the 180° polarization domain wall on (11-20) in wurtzite-structure Al0.750Sc0.125Y0.125N (armchair IDB, one random alloy configuration, 240 sites) was studied in LDA on r2SCAN+rVV10 geometries (remark: not checked against measurements), where its wall energy equals 235 mJ/m² and its mean barrier for uniform one-step translation of the domain wall without kinks or nuclei equals 196 mJ/m².